r2SCAN+SOC predicts that K2BaS12O12 in P2/c has a spin splitting of the valence band of 0.00 meV, a coefficient α of the SOC-induced valence-band spin splitting of 0.00 eV Å, a conduction-band spin splitting of 0.00 meV and a conduction band spin splitting parameter αc of 0.00 eV Å.
DFT-r2SCAN predicts that intermetallic Y5Ir4In in P4/mmm has an average interband ε₂ between 800 and 2500 nm of 48.
r2SCAN+rVV10 predicts that the cesium copper silver phosphide Cs4CuAgP2 in C2/m has a Cu quadrupolar coupling constant CQ (absolute value) of 54.6 MHz, a highest ν_NQR(Cu) of 27.4 MHz, a principal EFG component Vzz at the Ag site of -24.5 ×10²¹ V/m², an Ag quadrupolar asymmetry parameter ηQ of 0.04, a principal EFG component Vzz at the P site of 2.51 ×10²¹ V/m² and a P quadrupolar asymmetry parameter ηQ of 0.19.
r2SCAN+rVV10 gives the barium bismuth oxide Ba3BiO in Pm-3m an Im ε_inter at ħω = 3 eV of 10 and an Im ε_inter at ħω = 5 eV of 3.9.
DFT-r2SCAN gives intermetallic TaCoGa2 in P4/mmm a Co spin moment magnitude (with SOC) of 0.88 Bohr magnetons.
DFT-r2SCAN gives CoIn2IO8 in Cmmm an average Bader volume of Co of 8.8 Å^3, an average Bader volume of In of 11.4 Å^3, an average Bader volume of I of 8.5 Å^3 and an average Bader volume of O of 12.9 Å^3.
DFT-r2SCAN predicts that Rb2PtClF3 in Amm2 has a c-axis electron effective mass of 0.99 mₑ, an electron effective mass me* along the b direction of 1.9 mₑ and an effective electron mass in the a direction of 13 mₑ.
DFT-HSE06 gives lisiguangite (BiCuPtS3) a computed band gap Eg of 1.28 eV.